V3Bi3N8 [Pm, monoclinic], under uniaxial strain of -2.4% in the [100] direction | DFT (PBE) | electron band mass 0.65 mₑ
In2Al8P5Sb5 [Cm] | DFT (PBE) | electron band mass 0.13 mₑ
Ga3AlP4 [R3m, rhombohedral] | PBE+D3(BJ) | electron band mass 0.34 mₑ
YSeH [P-6m2, hexagonal], +1.5% biaxial (0001) strain at constant perpendicular cell length | DFT (PBE) | electron band mass 0.28 mₑ
GeSi3C4 [P3m1, trigonal], +1.5% [0001] uniaxial strain, lateral dimensions fixed | DFT (PBEsol) | electron band mass 0.35 mₑ
arsenopyrite (iron sulfarsenide), (100) plane strained biaxially by -2% | DFT-LDA | electron band mass 2.38 mₑ
GeSi2N4 [R3m, rhombohedral] | DFT (PBEsol) | electron band mass 0.37 mₑ
ZnCd2MgS4 [R3m, rhombohedral] | r2SCAN meta-GGA | electron band mass 0.20 mₑ
Ti3GeO8 [Cmmm, orthorhombic] | DFT (PBE) | electron band mass 0.86 mₑ
Ge4STeSe2 [Pm, monoclinic], (001) plane strained biaxially by -1% | DFT (PBE) (remark: doubtful) | electron band mass 0.26 mₑ
YScIn2N4 [Fmmm] | DFT-LDA | electron band mass 0.19 mₑ
SnSiO4 [P2, monoclinic] | DFT (PBEsol) | electron band mass 0.48 mₑ